Calculated properties

* S2 W1 in P6_3/mmc, (0001) plane strained biaxially by +3%: PW91 calculated band gap Eg 0.6 eV; vs experiment: S2 W1 (P63/mmc): band gap = 1.3 eV (single crystal, p-type)